Simulation summary

Q: What does HISS give for Si_Al defect near the interface between amorphous Al₂O₃ and the amorphous InGaZnO₄ beneath it (0.5 Å deep in the a-Al₂O₃ layer measured from interface 2, bonded to 4 O) (remark: one site in one model; shallow levels aren't counted)?
A: The Fermi-level-independent charge state in the band gap of amorphous InGaZnO₄ is 1 e.

Q: What does HISS give for W on Ga's site with added H near the interface of amorphous HfO2 on amorphous InGaZnO4 (1.4 Å into the amorphous InGaZnO4 from interface 1) (remark: one site in one model; shallow levels aren't counted; includes a wider rearrangement of the stack)?
A: The Fermi-level-independent charge state in the band gap of amorphous InGaZnO₄ is 4 e.

Q: What does HSE06 hybrid DFT give for Ge_Si defect near the interface between amorphous SiO₂ and the amorphous InGaZnO₄ beneath it (0.9 Å deep in the a-SiO₂ layer measured from interface 2, bonded to 4 O) (remark: one site in one model; shallow levels aren't counted)?
A: The Fermi-level-independent charge state in the band gap of amorphous InGaZnO₄ is 0.00 e.